Crystal; Symmetry; System; Theory; Remark; Result
hexagonal Ti4AlC3; #194; interstitial Ge (Ge_i); r2SCAN meta-GGA; -; "Ge binding energy (one added atom) -0.44 eV; relaxation volume of one Ge interstitial 7.3 Å^3; Ge-induced change in net cell magnetic moment (one atom added) 0.00 Bohr magnetons"
monoclinic Ge2AsTe6; #15; Ge self-interstitial (Ge_i); r2SCAN+rVV10; with the framework broken; Ge binding energy (one added atom) -0.01 eV